## Lu4Zr3O12 (P-1), Sc substituting for Zr (site 2 of 2), 1 in 6
hybrid DFT (HSE06) results
remark: doubtful: it includes the strain energy of another functional's geometry
ΔE_sub: 3.33 eV